Computed values

Crystal	Space group	Method	Formation energy [eV/atom]
potassium nickel trichloride	#148	r2SCAN meta-GGA	-1.48